Computed values

With HSE06 ΔSCF on r2SCAN+rVV10 geometries, we obtain for an F atom (bonded to Ge; accepting an H bond from O; one of 3 alike) of intact adsorbed GeF4 on α-cristobalite SiO2(101) with 4.9 single silanols per nm² (coverage 0.61 per nm²) (remark: its lab check passed, but had no case like this; at best metastable, as a reacted form is lower) a F 1s binding energy (referenced to the vacuum level of the adsorbate-free surface, calibrated to one measured line) of 692.15 eV.
With PBE0-D3(BJ)//ωB97X-D3(BJ), we obtain for the dissociation of gaseous W(CO)4(PF3) into W(CO)4 and PF3 (remark: not checked against measurements) a BDE at 0 K of 1.84 eV.
With LAK on r2SCAN geometries, we obtain for an O atom (bonded to 2 Ga and 1 Zn at 1.84 to 2.04 Å) in amorphous InGaZnO4 of low density (5.24 g/cm³) (defect-free, quenched sample 5) (remark: such values missed their lab check; a learned potential made the glass; the sign means little, as η is near 1) a C_Q (e²qQ/h) of ¹⁷O of 5.24 MHz.
With optB88-vdW//rev-vdW-DF2, we obtain for the elementary step SiBr2* → SiBr* + Br* over the silicon-terminated (021) facet of C49-phase TiSi2 (axis convention a < c < b) (remark: the same calculation in rev-vdW-DF2 missed its lab check; the surface itself rearranges) an energy barrier for the surface reaction from the adsorbed initial state of 0.21 eV and a transition-state energy relative to the gas-phase reactant of -1.92 eV.
Calculations on 2H-stacked WSe2 (P63/mmc) in which arsenic substitutes for 1.56% of the selenium atoms (impurity density 5.0×10²⁰ cm⁻³) (layered bulk, periodic dopants (q = 0), undoped r2SCAN+rVV10 cell, w/o SOC) with LAK on r2SCAN+rVV10 geometries (remark: the same calculation in HSE06 missed its lab check) yield an optical (conductivity) effective mass of holes in the c direction (undoped host, RBA, same carrier density) of 1.08 m_e and a rigid-band in-plane (⊥ c) optical effective mass of the undoped host at the same hole density of 0.754 m_e.
Calculations on a Fe-on-Al substitution (Fe_Al) in alpha-alumina (space group R-3c) (μ_tot(q = -1) = 4 μB, μ_tot(q = -2) = 3 μB) with r²SCAN (remark: such values missed their lab check) yield a luminescence band width at 0 K for capture of a hole by the defect with charge -2 of 0.67 eV.
With ωB97X-D3(BJ), we obtain for gaseous Al(iBu)Cl2⁺ (doublet, cation of: dichloro(isobutyl)aluminium) a zero-point vibrational energy (ZPVE) of 3.355 eV.
With transition-state theory on optB88-vdW//r2SCAN+rVV10 (no better than guessing on published processes), we obtain for the initial uptake of bis(acetylacetonato)dicarbonylruthenium with no inhibitor on Ru(0001) (clean) vs. a-SiO2 (4.1 OH nm⁻²) (precursor pressure at the surface 10 Pa) (remark: r2SCAN+rVV10 missed its lab check on sticking probabilities; first steps on ideal surfaces, not a film's selectivity; one patch of a glass that a learned potential made; the slab has a lower form; this approach missed its lab check on selectivity; uptake on Ru(0001) may be too high; uptake on SiO2 is rough) a log10(R_Ru(0001)/R_SiO2) for uptake at 250 °C of 9.8 and a log10(R_Ru(0001)/R_SiO2) for uptake at 350 °C of 8.8.